AK13 run on Al6GaP4As3 in R3m finished: hole mass (harmonic mean over directions) = 0.384 m_e